Computed values

According to DFT-PBEsol, the (010) face of SnGeSeTe (Cc, No. 9) (4.2 Å slab) has a surface energy of 0.24 J m⁻². According to DFT-r2SCAN, the (11-20) face of IrCo3Ni2 (P3m1, No. 156) (5.1 Å slab) (remark: doubtful: it includes the strain energy of another functional's geometry) has a surface energy of 2.49 J m⁻². At the DFT (LDA) level, the (110) face of WIr2In (P4/mmm, No. 123) (12.1 Å slab) (remark: doubtful: it includes the strain energy of another functional's geometry) shows a surface energy of 2.75 J m⁻². At the DFT (LDA) level, the (100) face of In2AlSb3 (Pmmn, No. 59) (10.0 Å slab) (remark: doubtful: it includes the strain energy of another functional's geometry) shows a surface energy of 0.49 J m⁻². According to DFT-r2SCAN, the (10-10) face of Zr2CoGa3 (P63/mmc, No. 194) (13.5 Å slab) has a surface energy of 1.59 J m⁻². At the DFT (LDA) level, the (010) face of Al2O3 (C2/c, No. 15) (11.5 Å slab) shows a surface energy of 1.88 J m⁻². Experiment gives Al2O3 (phase not stated) a mean surface energy of 0.9 J/m². At the MACE-MPA-0 (machine-learned potential) level, the (001) surface of MnFeB3 (Cmcm) (10.3 Å film) shows a surface energy of 2.47 J m⁻². At the r2SCAN+rVV10 level, the (010) face of Mg2ZnO3 (Cmmm, No. 65) (6.4 Å slab) shows a surface energy of 1.16 J m⁻². According to PET-OMat-S (machine-learned potential), the (11-20) face of InZnVF6 (P312, No. 149) (8.0 Å slab) has a surface energy of 0.40 J m⁻². According to revTPSS, the (110) face of Li2SiO3 (Cmc21, No. 36) (14.0 Å slab) (remark: doubtful: it includes the strain energy of another functional's geometry) has a surface energy of 0.93 J m⁻². According to DFT-PBEsol, the (100) face of η-AuSn4 (Ccce, No. 68) (13.1 Å slab) has a surface energy of 0.69 J m⁻². At the DFT-HSE06 level, the (111) face of Co3Ni (Pm-3m, No. 221) (6.0 Å slab) (remark: doubtful: it includes the strain energy of another functional's geometry) shows a surface energy of 1.71 J m⁻². At the DFT-HSE06 level, the (110) face of Mg3HfAu4 (P4/mmm, No. 123) (11.4 Å slab) (remark: doubtful: it includes the strain energy of another functional's geometry) shows a surface energy of 1.08 J m⁻². At the mBEEF level, the (110) face of MoNi2Cu (P4/mmm, No. 123) (7.3 Å slab) (remark: doubtful: it includes the strain energy of another functional's geometry) shows a surface energy of 2.29 J m⁻². According to r2SCAN+rVV10, the (100) surface of CoCu4Al5 (C2/m) (15.0 Å film) (remark: doubtful: it includes the strain energy of another functional's geometry) has a surface energy of 2.01 J m⁻². According to DFT-PBEsol, the (11-20) face of BaHfAs2 (P63/mmc, No. 194) (4.0 Å slab) has a surface energy of 0.65 J m⁻².